Simulation summary

MACE-MPA-0 (machine-learned potential) predicts that Co3Pt (I4/mmm) has a bulk modulus of 226 GPa. r²SCAN+rVV10 predicts that a 2D sheet of GaNi3Te2 (two layers, turned 180°, Te over Ni) has a density of states within about 0.2 eV of the Fermi level of 0.580 states/eV per atom and a binding energy of the two layers of 0.378 J/m².